Calculated properties

Task: estimate the r2SCAN+rVV10//rev-vdW-DF2 result for the reaction SiH3Cl* → SiH2Cl* + H* on Si-terminated IrSi(011) (axes b < a < c) precovered with 4.4 PF3 per nm² (in-plane cell area 1.57 nm²) (remark: the same calculation in rev-vdW-DF2 missed its lab check on clean surfaces' barriers).
Answer: activation barrier from the adsorbed reactant 0.05 eV, reverse activation barrier from the separately adsorbed products 1.08 eV and energy of the transition state less that on the clean surface, both relative to the gas 0.22 eV

Task: estimate the rev-vdW-DF2 result for the reaction Ru(EtCp)(dmpd)* → Ru(dmpd)* + (EtCp)* on Ru(10-15) precovered with 5.9 O per nm² (1.69 nm² cell, dmpd: 2,4-dimethylpentadienyl) (remark: this method missed its lab check on clean surfaces' barriers; the layer rearranges into a higher form than its reference, and a lower one may exist; the barrier may be far too high, as the path may not begin at the reactant's lowest pose; the search may have missed a lower arrangement of the layer).
Answer: activation barrier from the adsorbed reactant 2.46 eV

Task: estimate the rev-vdW-DF2 result for HCHO(ads) → HCO(ads) + H(ads) on Mo(110) at an I precoverage of 6.2 nm⁻² (in-plane cell area 1.12 nm²) (remark: this method missed its lab check on clean surfaces' barriers).
Answer: activation barrier from the adsorbed reactant 0.37 eV, reverse activation barrier from the separately adsorbed products 0.95 eV and energy of the transition state less that on the clean surface, both relative to the gas 0.93 eV

Task: estimate the optB88-vdW//rev-vdW-DF2 result for the reaction CH3CH2OH* → CH2CH2OH* + H* on Ir(111) precovered with 2.9 PF3 per nm² (1.03 nm² cell) (remark: the same calculation in rev-vdW-DF2 missed its lab check on clean surfaces' barriers).
Answer: activation barrier from the adsorbed reactant 0.74 eV, reverse activation barrier from the separately adsorbed products 0.84 eV and energy of the transition state less that on the clean surface, both relative to the gas -0.11 eV

Task: estimate the optB88-vdW//rev-vdW-DF2 result for the reaction Rh(CH2CHCHCH2)(Cp)* → Rh(CH2CHCHCH)(Cp)* + H* on Rh(111) precovered with 10.2 O per nm² (in-plane cell area 1.57 nm²) (remark: the same calculation in rev-vdW-DF2 missed its lab check on clean surfaces' barriers; an adsorbate's ring lies on the surface, and has nearly left its metal).
Answer: activation barrier from the adsorbed reactant 1.42 eV

Q: What does r2SCAN+rVV10//rev-vdW-DF2 give for the reaction Cu(CH<sub>3</sub>N(CH<sub>3</sub>)CH<sub>2</sub>C(CH<sub>3</sub>)O)* → Cu* + CH<sub>3</sub>N(CH<sub>3</sub>)CH<sub>2</sub>C(CH<sub>3</sub>)O* on Al/Cu-terminated θ-CuAl<sub>2</sub>(101) (remark: the same calculation in rev-vdW-DF2 missed its lab check; the saddle has no imaginary mode on a rigid slab; the barrier may be too low, as DFT didn't follow the whole path; an earlier saddle may be higher)?
A: The activation barrier from the adsorbed reactant is 0.48 eV.

Task: estimate the optB88-vdW//rev-vdW-DF2 result for the reaction SiIOCH(CH3)2* → CH3CH(CH3)O* + SiI* on Si/Ti-terminated C54-TiSi2(131) (axes a < b < c) (remark: the same calculation in rev-vdW-DF2 missed its lab check).
Answer: activation barrier from the adsorbed reactant 0.39 eV

Q: What does optB88-vdW//rev-vdW-DF2 give for the reaction CH2CH* → CH2* + CH* on Sc/Si-terminated ScSi(010) (axes c < a < b) (remark: the same calculation in rev-vdW-DF2 missed its lab check)?
A: The activation barrier from the adsorbed reactant is 1.68 eV.

Task: estimate the rev-vdW-DF2 result for the reaction Hf(HN(CH3)2)(N(CH3)2)3N* → Hf(N(CH3)2)3N* + HN(CH3)2* on Hf/N-terminated HfN(100) (remark: this method missed its lab check; only an estimate, as no saddle converged).
Answer: activation barrier from the adsorbed reactant 0.97 eV

Task: estimate the optB88-vdW//rev-vdW-DF2 result for H elimination from adsorbed Rh(CH<sub>2</sub>CHCH<sub>2</sub>)(CO)<sub>2</sub> to adsorbed Rh(CH<sub>2</sub>CCH<sub>2</sub>)(CO)<sub>2</sub> on Si-terminated RhSi(011) (MnP-type, lattice axes b < a < c) carrying 7.6 Cl/nm² (in-plane cell area 1.58 nm²) (remark: the same calculation in rev-vdW-DF2 missed its lab check on clean surfaces' barriers; the layer rearranges into a higher form than its reference, and a lower one may exist; the barrier may be too low, as DFT didn't follow the whole path).
Answer: activation barrier from the adsorbed reactant 1.07 eV, energy of the transition state relative to the gas-phase reactant -0.01 eV and energy of the transition state less that on the clean surface, both relative to the gas 0.91 eV

Q: What does optB88-vdW//rev-vdW-DF2 give for NiCl<sub>2</sub>(ads) → NiCl(ads) + Cl(ads) on Ni-terminated δ-Ni<sub>2</sub>Si(100) (axes b < a < c), H-precovered at 11.5 nm⁻² (in-plane cell area 1.05 nm²) (remark: the same calculation in rev-vdW-DF2 missed its lab check on clean surfaces' barriers)?
A: The activation barrier from the adsorbed reactant is 0.31 eV, the energy of the transition state relative to the gas-phase reactant is -2.24 eV and the energy of the transition state less that on the clean surface, both relative to the gas is 1.30 eV.

Task: estimate the r2SCAN+rVV10//rev-vdW-DF2 result for the reaction Al(CH3)2Cl* → Al(CH3)2* + Cl* on Al/Ni-terminated NiAl(110) precovered with 3.2 CH2CHCH2 per nm² (0.94 nm² cell) (remark: the same calculation in rev-vdW-DF2 missed its lab check on clean surfaces' barriers; the saddle has no imaginary mode on a rigid slab).
Answer: activation barrier from the adsorbed reactant 0.55 eV, energy of the transition state relative to the gas-phase reactant -0.85 eV and energy of the transition state less that on the clean surface, both relative to the gas 0.31 eV

Task: estimate the optB88-vdW//rev-vdW-DF2 result for the dissociation of adsorbed CH<sub>2</sub>C(O)CHCCH into adsorbed CH<sub>2</sub>C(O)CHCC and H on the Al/Ru-terminated RuAl(110) surface (remark: the same calculation in rev-vdW-DF2 missed its lab check).
Answer: activation barrier from the adsorbed reactant 0.59 eV

Task: estimate the rev-vdW-DF2 result for the surface step SiHOC(CF<sub>3</sub>)(CHC(CF<sub>3</sub>)(O))* → SiOC(CF<sub>3</sub>)(CHC(CF<sub>3</sub>)(O))* + H* on the Cu(111) surface (remark: this method missed its lab check; a lower path, on which other bonds change too, may exist).
Answer: activation barrier from the adsorbed reactant 0.66 eV

Q: What does r2SCAN+rVV10//rev-vdW-DF2 give for the reaction Co(acac)2* → Co(acac)* + acac* on Si-terminated CoSi2(111) precovered with 8.1 H per nm² (1.49 nm² cell, acac: acetylacetonate) (remark: the same calculation in rev-vdW-DF2 missed its lab check on clean surfaces' barriers; the layer has a lower arrangement that the search missed; DFT didn't follow the whole path; may be bound too weakly, as this method favours another spin)?
A: The activation barrier from the adsorbed reactant is 0.52 eV, the energy of the transition state relative to the gas-phase reactant is -1.25 eV and the energy of the transition state less that on the clean surface, both relative to the gas is 0.39 eV.

Task: estimate the r2SCAN+rVV10//rev-vdW-DF2 result for the reaction TaI<sub>5</sub>* → TaI<sub>4</sub>* + I* on Si-terminated TaSi<sub>2</sub>(10-12) precovered with 6.5 I per nm² (in-plane cell area 1.53 nm²) (remark: the same calculation in rev-vdW-DF2 missed its lab check on clean surfaces' barriers; the surface itself rearranges; an adsorbed state may be short-lived; it may split as it lands; the search may have missed a lower arrangement of the layer; the barrier may be too low, as DFT didn't follow the whole path).
Answer: activation barrier from the adsorbed reactant 1.37 eV